Calculated properties

At the r²SCAN+rVV10 level, RbKCeTeO6 (F-43m) shows a calculated band gap of 1.91 eV.
According to r2SCAN, orthorhombic Re2P (Pnma, orthorhombic) has a net magnetic moment of 0.00 μB/atom.
According to r2SCAN, monoclinic SrGaH5 (P2_1, monoclinic) has a calculated band gap of 2.26 eV.
According to PBE, LiMg2In (Fm-3m) (wavelength: 250, thickness: 10) has a least plasma energy over polarisations of 4.92 eV, a reflectance at 250 nm of 85 %, a plasmonic quality −ε1/ε2 at 250 nm of 4.63, a lightness L* of 93, a redness a* of 0.00 and a yellowness b* of -1.
According to r2SCAN, cubic ZrOSe (P2_13, cubic) has an electronic permittivity by r2SCAN of 8.27.
At the r²SCAN, of the electrons alone, at long wavelengths level, monoclinic Lu2ReO4F5 (C2/c, monoclinic) shows a refractive index of 1.581 and a birefringence of 0.062.
At the PBEsol level, monoclinic Li2MgCl4 (Pc, monoclinic) shows a largest longitudinal piezoelectric stress coefficient of 0.36 C/m², a largest longitudinal piezoelectric strain coefficient of 28.7 pC/N, a largest longitudinal piezoelectric voltage coefficient of 529.2 mV m/N, a largest piezoelectric shear coefficient of 38.6 pC/N, a hydrostatic piezoelectric coefficient of 5.7 pC/N and a largest coupling of a longitudinal thickness vibration of 15.5 %.
At the r²SCAN+rVV10 level, hexagonal KZnP (P6_3/mmc, hexagonal) shows a density of 3.16 g/cm³, an energy above competing phases of -103 meV/atom and a cohesive energy of 2.63 eV/atom.